SevenNet-l3i5 (machine-learned potential) predicts that Co$_{7}$Ru [P4/mmm] (remark: without LO-TO splitting) has a maximum zone-center phonon frequency (no LO-TO splitting) of 270 1/cm.

GGA-PBEsol predicts that WZrN$_{2}$ [R-3m] has a formation enthalpy of -1.01 eV atom⁻¹.

rSCAN predicts that a 2D form of ReMoS$_{4}$ has a WF of 4.71 eV.

LDA gives VTiS$_{4}$ [P-3m1] (-2.4% biaxial strain parallel to (0001), zero out-of-plane strain) a calculated E$_{gap}$ of 0.00 eV.